Calculated properties

formula  symmetry  case  theory  remark  ordinary weak-field Hall coefficient at 295 K (negative if electron-like) [×10⁻¹⁰ m³/C]
Mg2Pd  Fd-3m, No. 227  r2SCAN structure  r²SCAN + Boltzmann transport with a constant mean free path  this method missed its lab check; the bands' parts of the mean Hall coefficient nearly cancel, so unequal scattering could change even its sign  -0.627